compound & symmetry & method & remark & photon energy hν at the 1 per micron onset of direct absorption [eV] & calculated offset of the absorption onset above the band gap [eV] & photon energy hν at the 10 per micron onset of direct absorption [eV] & absorption coefficient at 589 nm from direct transitions [per μm] & theoretical maximum power conversion efficiency of a 0.5 μm thick solar cell from direct absorption [%] \\
\hline
CaNbO$_4$ & P-1 & r²SCAN shifted to the HSE06 gap & - & 4.75 & 0.06 & 4.94 & 0.00 & 0.0 \\
tetragonal KN3 & I4/mcm & r²SCAN shifted to the HSE06 gap & - & 5.88 & 0.35 & 6.03 & 0.00 & 0.0 \\
Pr$_2$H$_2$Br$_3$Cl & P3m1 & r²SCAN+rVV10 shifted to the HSE06 gap & 4f levels left out & 4.78 & 0.04 & 4.83 & 0.00 & 0.0 \\
Li2PbCl4 & I-42d & r²SCAN shifted to the HSE06 gap with spin–orbit coupling & - & 4.33 & 0.48 & 4.42 & 0.00 & 0.0 \\
uranyl tellurite & Pbcm & r²SCAN shifted to the HSE06 gap with spin–orbit coupling & - & 3.79 & 0.21 & 4.62 & 0.00 & 0.4 \\
C26H30N4O9 & C2 & r²SCAN+rVV10 shifted to the HSE06 gap & - & 3.71 & 0.01 & 4.04 & 0.00 & 0.5 \\
Li(H$_2$S)(SH) & C2/m & r²SCAN+rVV10 shifted to the HSE06 gap & - & 5.20 & 0.09 & 5.57 & 0.00 & 0.0 \\
K3Li2IO6 & C2/m & r²SCAN shifted to the HSE06 gap & - & 4.79 & 0.87 & 5.63 & 0.00 & 0.0 \\
RbBe$_2$Br$_5$ & C2 & r²SCAN+rVV10 shifted to the HSE06 gap & - & 6.16 & 0.09 & 6.89 & 0.00 & 0.0 \\
PbHfSi$_2$O$_7$ & C2 & r²SCAN shifted to the HSE06 gap & - & 4.99 & 0.05 & 6.02 & 0.00 & 0.0 \\
Ba$_2$NpO$_3$N & Immm & r²SCAN shifted to the HSE06 gap & - & 3.27 & 0.67 & 4.86 & 0.00 & 2.0 \\
C14H21NO4 & P-1 & r²SCAN+rVV10 shifted to the HSE06 gap & - & 3.63 & 0.05 & 3.66 & 0.00 & 0.7 \\
MgFe2(PO4)2 & C2/c & r²SCAN+U shifted to the HSE06 gap & - & 4.44 & 0.99 & 6.38 & 0.00 & 0.1 \\
Rb5BiO4F2 & Amm2 & r²SCAN+rVV10 shifted to the HSE06 gap & - & 3.79 & 0.07 & 4.07 & 0.00 & 0.3 \\
C14H10F2N2O2 & P21/c & r²SCAN+rVV10 shifted to the HSE06 gap & - & 3.78 & 0.00 & 3.90 & 0.00 & 0.3 \\
Cs3LaU2O9 & P-3m1 & r²SCAN shifted to the HSE06 gap with spin–orbit coupling & - & 3.59 & 0.52 & 4.38 & 0.00 & 1.1 \\
Co2(AsO4)(OH) & Pnnm & r²SCAN+U shifted to the HSE06 gap & - & 4.25 & 0.73 & 5.13 & 0.00 & 0.0 \\
CsSrUBr$_6$ & P-31c & r²SCAN+U shifted to the HSE06 gap & - & 3.32 & 0.01 & 3.61 & 0.00 & 1.6 \\
C$_{13}$H$_{10}$BrN$_5$O$_8$ & P1 & r²SCAN+rVV10 shifted to the HSE06 gap & - & 2.81 & 0.00 & 2.83 & 0.00 & 7.0 \\
sodium scandium pyrophosphate & P2$_1$/c & r²SCAN shifted to the HSE06 gap & - & 7.22 & 0.09 & 7.36 & 0.00 & 0.0 \\
As2O5 & P41212 & r²SCAN shifted to the HSE06 gap & - & 4.65 & 0.96 & 5.59 & 0.00 & 0.0 \\
SrFePuO$_6$ & P-31c & r²SCAN+U shifted to the HSE06 gap & - & 2.79 & 0.04 & 2.82 & 0.00 & 7.2 \\
C$_8$H$_{17}$NO$_8$ & P-1 & r²SCAN+rVV10 shifted to the HSE06 gap & - & 6.25 & 0.11 & 6.27 & 0.00 & 0.0 \\
Hg$_3$GeTe$_2$F$_6$ & C2/m & r²SCAN+rVV10 shifted to the HSE06 gap & - & 3.36 & 0.25 & 3.48 & 0.00 & 1.7 \\